Calculations on ordered Ga₀.₅Al₁.₅O₃ (#148) (R-3 order with 12% unlike pairs) with PBEsol yield an energy relative to the R3 order of 1.462 meV/atom.